Calculated properties

With DFT-r2SCAN, we obtain for orthorhombic Ti₃Pd₄Au (Pmma) a N_3d(E_F) of Ti in states/(eV·Ti atom) of 1.03, a N_4d(E_F) of Pd in states/(eV·Pd atom) of 0.23 and a N_5d(E_F) of Au in states/(eV·Au atom) of 0.11.
Calculations on beta-uranium disilicide with DFT-r2SCAN yield a N_6d(E_F) of U in states/(eV·U atom) of 0.26, a N_5f(E_F) of U in states/(eV·U atom) of 1.42 and a N_3p(E_F) of Si in states/(eV·Si atom) of 0.13.
Calculations on TiPdZn6 (P4/mmm) with DFT-r2SCAN yield a N_3d(E_F) of Ti in states/(eV·Ti atom) of 1.24, a N_4d(E_F) of Pd in states/(eV·Pd atom) of 0.11 and a N_3d(E_F) of Zn in states/(eV·Zn atom) of 0.008.
With DFT-r2SCAN, we obtain for Ca2Cu2Ga (C2/c) a N_3d(E_F) of Ca in states/(eV·Ca atom) of 0.48, a N_3d(E_F) of Cu in states/(eV·Cu atom) of 0.13, a N_4s(E_F) of Ga in states/(eV·Ga atom) of 0.020 and a N_4p(E_F) of Ga in states/(eV·Ga atom) of 1.04.
Calculations on Rh2ZnB2 (I4/mmm) with DFT-r2SCAN yield a N_4d(E_F) of Rh in states/(eV·Rh atom) of 0.42, a N_3d(E_F) of Zn in states/(eV·Zn atom) of 0.004 and a N_2p(E_F) of B in states/(eV·B atom) of 0.087.
Calculations on monoclinic Tl₂CaIrO₆ (P2₁/c) with DFT-r2SCAN yield a N_6s(E_F) of Tl in states/(eV·Tl atom) of 0.077, a N_6p(E_F) of Tl in states/(eV·Tl atom) of 0.042, a N_3d(E_F) of Ca in states/(eV·Ca atom) of 0.019, a N_5d(E_F) of Ir in states/(eV·Ir atom) of 0.88 and a N_2p(E_F) of O in states/(eV·O atom) of 0.12.
With DFT-r2SCAN, we obtain for tetragonal LaCu₄Si₃ (P4/mmm) a N_5d(E_F) of La in states/(eV·La atom) of 0.55, a N_4f(E_F) of La in states/(eV·La atom) of 0.078, a N_3d(E_F) of Cu in states/(eV·Cu atom) of 0.14 and a N_3p(E_F) of Si in states/(eV·Si atom) of 0.40.
Calculations on tetragonal Mn₈Ru (I4/mmm) with DFT-r2SCAN yield a N_3d(E_F) of Mn in states/(eV·Mn atom) of 0.42 and a N_4d(E_F) of Ru in states/(eV·Ru atom) of 0.35.
With DFT-r2SCAN, we obtain for CaAgAuSi2 (I-4m2) a N_3d(E_F) of Ca in states/(eV·Ca atom) of 0.22, a N_4d(E_F) of Ag in states/(eV·Ag atom) of 0.071, a N_5d(E_F) of Au in states/(eV·Au atom) of 0.098 and a N_3p(E_F) of Si in states/(eV·Si atom) of 0.33.
Calculations on Ba2Pt4CuGe3 (P-4m2) with DFT-r2SCAN yield a N_5d(E_F) of Ba in states/(eV·Ba atom) of 0.48, a N_5d(E_F) of Pt in states/(eV·Pt atom) of 0.36, a N_3d(E_F) of Cu in states/(eV·Cu atom) of 0.15, a N_4s(E_F) of Ge in states/(eV·Ge atom) of 0.052 and a N_4p(E_F) of Ge in states/(eV·Ge atom) of 0.61.
With DFT-r2SCAN, we obtain for Sc2AgSn4 (I4/mmm) a N_3d(E_F) of Sc in states/(eV·Sc atom) of 0.58, a N_4d(E_F) of Ag in states/(eV·Ag atom) of 0.049, a N_5s(E_F) of Sn in states/(eV·Sn atom) of 0.079 and a N_5p(E_F) of Sn in states/(eV·Sn atom) of 0.32.
With DFT-r2SCAN, we obtain for tetragonal CaNi₂SiP (I4mm) a N_3d(E_F) of Ca in states/(eV·Ca atom) of 0.35, a N_3d(E_F) of Ni in states/(eV·Ni atom) of 0.75, a N_3p(E_F) of Si in states/(eV·Si atom) of 0.37 and a N_3p(E_F) of P in states/(eV·P atom) of 0.36.
Calculations on monoclinic La₃Rh₇Sb₄ (C2/m) with DFT-r2SCAN yield a N_5d(E_F) of La in states/(eV·La atom) of 0.38, a N_4f(E_F) of La in states/(eV·La atom) of 0.065, a N_4d(E_F) of Rh in states/(eV·Rh atom) of 0.54, a N_5s(E_F) of Sb in states/(eV·Sb atom) of 0.024 and a N_5p(E_F) of Sb in states/(eV·Sb atom) of 0.37.
With DFT-r2SCAN, we obtain for monoclinic Ta₃NbSn (C2/c) a N_5d(E_F) of Ta in states/(eV·Ta atom) of 0.77, a N_4d(E_F) of Nb in states/(eV·Nb atom) of 0.91, a N_5s(E_F) of Sn in states/(eV·Sn atom) of 0.018 and a N_5p(E_F) of Sn in states/(eV·Sn atom) of 0.14.
Calculations on Ni6BP2 (P-62m) with DFT-r2SCAN yield a N_3d(E_F) of Ni in states/(eV·Ni atom) of 0.22, a N_2p(E_F) of B in states/(eV·B atom) of 0.090 and a N_3p(E_F) of P in states/(eV·P atom) of 0.19.
Calculations on trigonal ScCo₂ZnGe₂ (P3̄m1) with DFT-r2SCAN yield a N_3d(E_F) of Sc in states/(eV·Sc atom) of 0.52, a N_3d(E_F) of Co in states/(eV·Co atom) of 0.98, a N_3d(E_F) of Zn in states/(eV·Zn atom) of 0.019, a N_4s(E_F) of Ge in states/(eV·Ge atom) of 0.026 and a N_4p(E_F) of Ge in states/(eV·Ge atom) of 0.26.